At the r²SCAN+rVV10 level, the etch step (*O)3SiF + HF(g) + H2O(g) → (*O)2SiF2 + *OH + H2O(g) (HF breaking the Si-O back bond, with H2O as the proton's relay; biaxially strained by +2%) on α-cristobalite SiO2 cut along the (101) plane and hydroxylated to 4.9 Q³ Si–OH groups per nm² (cell area 1.70 nm²) shows a Si-F distance at the transition state (a bond that the reaction forms) of 1.78 Å, an O-H distance at the TS (shorter of the two bonds formed) of 1.03 Å, a transition-state O-H distance, longer of the two bonds made of 1.63 Å, a scissile F–H bond length in the transition structure of 1.49 Å, a scissile O–H bond length in the transition structure of 1.02 Å and a scissile Si–O bond length in the transition structure of 1.72 Å.